Cu1 Mg1 O12 P3 Ti1 (R3c)
functional: DFT (r2SCAN)
formation energy: -2.38 eV/atom

Mg1 Na2 O7 P2 (R32)
functional: DFT (r2SCAN)
formation energy: -2.51 eV/atom

La2MgIrO6 (P21/c)
functional: DFT (r2SCAN)
formation energy: -2.77 eV/atom

O1 Si1 Ti3 (Cmcm)
functional: DFT (r2SCAN)
formation energy: -1.60 eV/atom

Fr2RbH3 (I4/mmm)
functional: r2SCAN+rVV10
formation energy: -0.23 eV/atom

Cl3 Rh1 Te6 (R-3c)
functional: r2SCAN+rVV10
formation energy: -0.49 eV/atom

Mg3PtAl3Si2 (P-62m)
functional: DFT (r2SCAN)
formation energy: -0.44 eV/atom

K1 Pd2 Te3 (R-3m)
functional: r2SCAN+rVV10
formation energy: -0.59 eV/atom

Hf2PdSb (P21/m)
functional: DFT (r2SCAN)
formation energy: -0.59 eV/atom

Ga1 In1 O5 Zn2 (P6<sub>3</sub>/mmc)
functional: DFT (r2SCAN)
formation energy: -1.83 eV/atom

La2YTe4 (I-42d)
functional: r2SCAN+rVV10
formation energy: -1.76 eV/atom

Hg1 Ra2 Sn1 (Fm-3m)
functional: DFT (r2SCAN)
formation energy: -0.64 eV/atom

Am1 Ca1 Fe1 O4 (Cmc2<sub>1</sub>)
functional: r2SCAN+U
formation energy: -2.69 eV/atom

Fe1 Ir1 Si2 Y2 (P-4m2)
functional: DFT (r2SCAN)
formation energy: -0.80 eV/atom

abhurite (Sn<sub>21</sub>O<sub>6</sub>(OH)<sub>14</sub>Cl<sub>16</sub>)
functional: DFT (r2SCAN)
formation energy: -1.23 eV/atom

Cr3 O8 Zn2 (P-1)
functional: r2SCAN+U
formation energy: -1.92 eV/atom